Calculated properties

Formula & Space group & Theory & ⟨d⟩ from the Rb site to its 10 NNs [Å] \\
\hline
Rb1 Se4 Te1 Tl1 & Cm, no. 8 & r2SCAN & 3.615 \\